Calculated properties

RhPt5 (Cmmm), +3% biaxial strain in the (010) plane by MACE-MPA-0 (machine-learned potential) => min. optical phonon freq. at Γ (imag. as negative) 87.41 cm-1
In2Ga5N6Sb (R3m) by HSE06 => volume 14.8 Å3/atom
MoS3 (Imma), -2% biaxial strain in the (001) plane by CHGNet 0.3.0 (machine-learned potential) (remark: without LO-TO splitting) => maximum zone-center phonon frequency (no LO-TO splitting) 492 cm-1
SrAl2Te4 (I422), -2.25% biaxial strain in the (001) plane, other dimensions held by PBEsol => min. optical phonon freq. at Γ (imag. as negative) 36.72 cm-1, mean clamped-ion dielectric constant 8.541, long-wavelength refractive index n∞ averaged over polarisation directions 2.923